PBE gives Cr7Hg4Zn2Al2 in Fd-3m a ΔHf of 0.32 eV per atom.
vdW-DF-cx gives HfTi3Si8 in C222, #21 (remark: doubtful: it includes the strain energy of another functional's geometry) a ΔHf of -0.60 eV per atom.
PET-OMat-S (machine-learned potential) predicts that InScPI in P-6m2, #187 (remark: doubtful: it includes the strain energy of another functional's geometry) has a ΔHf of -0.67 eV per atom.
PBE+D3(BJ) predicts that ReMoS3Se in P3m1 has a ΔHf of -0.62 eV per atom.
PBE predicts that Mg5Zn3Se8 in R3m, #160 has a ΔHf of -0.86 eV per atom.
SevenNet-l3i5 (machine-learned potential) predicts that a 2D sheet of HfMoSe2Te2 has a ΔHf of -0.65 eV per atom.
PBEsol predicts that Mg3PtSe2Te2 in Pmmm has a ΔHf of -0.65 eV per atom.
PET-OMat-S (machine-learned potential) gives Cd5S4Se in Cm, #8 a ΔHf of -0.64 eV per atom.